Simulation summary

ωB97M-V//ωB97X-D3(BJ) gives the gas-phase dissociation CoF2(OH)⁺ → CoF2⁺ + OH (remark: not checked against measurements; a ground state's spin is unsure) an E_diss at 0 K of 1.68 eV. CCSD(T)//ωB97X-D3(BJ) predicts that gaseous V(O)Me2 (name: dimethyloxovanadium) (remark: not checked against measurements) has an IP_vert of 8.21 eV, an IP_ad of 7.84 eV, a vertical electron affinity (VEA) of 0.78 eV, an adiabatic electron affinity of 1.49 eV and a VDE (anion) of 1.85 eV.